DFT results

Calculations on C3H7NNiO7 in P212121 with r²SCAN+U+rVV10 yield a minimum H–O interatomic distance of 1.01 angstrom, a minimum N–H interatomic distance of 1.03 angstrom, a minimum H–C interatomic distance of 1.10 angstrom, a minimum C–O interatomic distance of 1.25 angstrom and a minimum Ni–O interatomic distance of 2.04 angstrom.
With DFT (r2SCAN), we obtain for Ga9Ir2 in Pc, no. 7 a minimum Ir–Ga interatomic distance of 2.49 angstrom.
Calculations on GdLaO2 in R-3m, no. 166 with DFT (r2SCAN) yield a minimum Gd–O interatomic distance of 2.36 angstrom and a minimum La–O interatomic distance of 2.69 angstrom.
With DFT (r2SCAN), we obtain for AsAu5Ba6 in Immm, no. 71 a minimum Ba–As interatomic distance of 3.41 angstrom and a minimum Ba–Au interatomic distance of 3.42 angstrom.
Calculations on Ag3RuI2F6 in C2/m with DFT (r2SCAN) yield a minimum Ru–F interatomic distance of 1.88 angstrom and a minimum Ag–I interatomic distance of 2.70 angstrom.
With r²SCAN+rVV10, we obtain for Cl3H9N3Rh in P2_1/m, no. 11 a minimum N–H interatomic distance of 1.02 angstrom, a minimum Rh–N interatomic distance of 2.05 angstrom and a minimum Rh–Cl interatomic distance of 2.37 angstrom.
Calculations on garnet-type Ca3Fe2Ge3O12 with r²SCAN+U yield a minimum Ge–O interatomic distance of 1.77 angstrom, a minimum Fe–O interatomic distance of 2.03 angstrom and a minimum Ca–O interatomic distance of 2.39 angstrom.
Calculations on C8H8Br2O6 in P2_1/c, no. 14 with r²SCAN+rVV10 yield a minimum H–O interatomic distance of 0.97 angstrom, a minimum C–H interatomic distance of 1.08 angstrom, a minimum C–O interatomic distance of 1.23 angstrom, a C–C nearest-neighbor distance of 1.38 angstrom and a minimum C–Br interatomic distance of 1.90 angstrom.
With DFT (r2SCAN), we obtain for Au2Sc3Sn3 in P-62m, no. 189 a minimum Au–Sn interatomic distance of 2.89 angstrom and a minimum Sc–Au interatomic distance of 2.92 angstrom.
Calculations on LaNa2NpO6 in P2_1/c, no. 14 with DFT (r2SCAN) yield a minimum Np–O interatomic distance of 2.00 angstrom, a minimum La–O interatomic distance of 2.37 angstrom and a minimum Na–O interatomic distance of 2.37 angstrom.
Calculations on Br6CuRhTl in C2, no. 5 with r²SCAN+rVV10 yield a minimum Cu–Br interatomic distance of 2.43 angstrom, a minimum Rh–Br interatomic distance of 2.47 angstrom and a minimum Tl–Br interatomic distance of 3.17 angstrom.
With r²SCAN+rVV10, we obtain for HgC2NH8Br3 in P21/m a minimum N–H interatomic distance of 1.03 angstrom, a minimum H–C interatomic distance of 1.09 angstrom, a minimum H–Br interatomic distance of 2.39 angstrom and a minimum Hg–Br interatomic distance of 2.49 angstrom.
With r²SCAN+U+rVV10, we obtain for Cl6Co2Hg in C2/c, no. 15 a minimum Co–Cl interatomic distance of 2.26 angstrom and a minimum Hg–Cl interatomic distance of 2.51 angstrom.
With r²SCAN+rVV10, we obtain for Cl8LiNaTl2 in I-4, no. 82 a minimum Tl–Cl interatomic distance of 2.46 angstrom, a minimum Li–Cl interatomic distance of 2.60 angstrom and a minimum Na–Cl interatomic distance of 2.72 angstrom.
With DFT (r2SCAN), we obtain for Ge6Nb5Ti5 in Amm2, no. 38 a Ti–Ti nearest-neighbor distance of 2.57 angstrom, a minimum Nb–Ge interatomic distance of 2.62 angstrom and a minimum Ti–Ge interatomic distance of 2.62 angstrom.
With r²SCAN+rVV10, we obtain for AgKPuSe3 in Cmcm, no. 63 a minimum Ag–Se interatomic distance of 2.58 angstrom, a minimum Pu–Se interatomic distance of 2.85 angstrom and a minimum K–Se interatomic distance of 3.29 angstrom.
Calculations on CrFe2Ni9 in P4/mmm, no. 123 with DFT (r2SCAN) yield a minimum Fe–Ni interatomic distance of 2.46 angstrom, a Ni–Ni nearest-neighbor distance of 2.48 angstrom and a minimum Cr–Ni interatomic distance of 2.49 angstrom.
With DFT (r2SCAN), we obtain for BaAg2GaO4 in I222 a minimum Ga–O interatomic distance of 1.87 angstrom, a minimum Ag–O interatomic distance of 2.15 angstrom and a minimum Ba–O interatomic distance of 2.80 angstrom.
Calculations on Mg3Pd12In in P4/mmm with DFT (r2SCAN) yield a Pd–Pd nearest-neighbor distance of 2.77 angstrom, a minimum Mg–Pd interatomic distance of 2.78 angstrom and a minimum Pd–In interatomic distance of 2.79 angstrom.
Calculations on GeMgMn in P4/nmm, no. 129 with DFT (r2SCAN) yield a minimum Mn–Ge interatomic distance of 2.56 angstrom and a minimum Mg–Ge interatomic distance of 2.73 angstrom.
Calculations on Ag2Y3Zn7 in R-3m, no. 166 with DFT (r2SCAN) yield a Zn–Zn nearest-neighbor distance of 2.66 angstrom, a minimum Ag–Zn interatomic distance of 2.69 angstrom, a minimum Y–Zn interatomic distance of 3.08 angstrom and a minimum Y–Ag interatomic distance of 3.12 angstrom.
With DFT (r2SCAN), we obtain for AuGa3Ti12 in Pmmm, no. 47 a Ti–Ti nearest-neighbor distance of 2.51 angstrom, a minimum Ti–Au interatomic distance of 2.83 angstrom and a minimum Ti–Ga interatomic distance of 2.83 angstrom.
With DFT (r2SCAN), we obtain for GeSr2Zn in P2_1/m, no. 11 a minimum Zn–Ge interatomic distance of 2.70 angstrom, a minimum Sr–Ge interatomic distance of 3.26 angstrom and a minimum Sr–Zn interatomic distance of 3.26 angstrom.
Calculations on BaHo2O5Zn in Pnma, no. 62 with DFT (r2SCAN) yield a minimum Zn–O interatomic distance of 1.97 angstrom, a minimum Ho–O interatomic distance of 2.28 angstrom and a minimum Ba–O interatomic distance of 2.70 angstrom.
Calculations on AuF6Ru in R-3, no. 148 with DFT (r2SCAN) yield a minimum Ru–F interatomic distance of 1.89 angstrom and a minimum Au–F interatomic distance of 2.38 angstrom.
Calculations on AgAl6Pd5 in P2/m, no. 10 with DFT (r2SCAN) yield a minimum Pd–Al interatomic distance of 2.62 angstrom and a minimum Ag–Al interatomic distance of 2.69 angstrom.
Calculations on CuNi8Pt2 in C2/m, no. 12 with DFT (r2SCAN) yield a Ni–Ni nearest-neighbor distance of 2.42 angstrom, a minimum Ni–Cu interatomic distance of 2.46 angstrom and a minimum Ni–Pt interatomic distance of 2.50 angstrom.
Calculations on AsI3La6Si2 in C2/m, no. 12 with r²SCAN+rVV10 yield a minimum La–Si interatomic distance of 2.98 angstrom, a minimum La–As interatomic distance of 3.01 angstrom and a minimum La–I interatomic distance of 3.42 angstrom.
Calculations on KNaP2Pt in Cmcm, no. 63 with DFT (r2SCAN) yield a P–P nearest-neighbor distance of 2.18 angstrom, a minimum Pt–P interatomic distance of 2.40 angstrom, a minimum Na–P interatomic distance of 2.89 angstrom and a minimum K–P interatomic distance of 3.39 angstrom.
With DFT (r2SCAN), we obtain for Mn2RuSi in F-43m, no. 216 a Mn–Mn nearest-neighbor distance of 2.55 angstrom, a minimum Mn–Ru interatomic distance of 2.55 angstrom and a minimum Mn–Si interatomic distance of 2.55 angstrom.
Calculations on AgIn3La in I4mm, no. 107 with DFT (r2SCAN) yield a minimum Ag–In interatomic distance of 2.64 angstrom and a minimum La–In interatomic distance of 3.45 angstrom.
Calculations on MnFeTi(PO4)3 in R3c with r²SCAN+U yield a minimum P–O interatomic distance of 1.51 angstrom, a minimum Ti–O interatomic distance of 1.88 angstrom, a minimum Fe–O interatomic distance of 1.92 angstrom and a minimum Mn–O interatomic distance of 2.21 angstrom.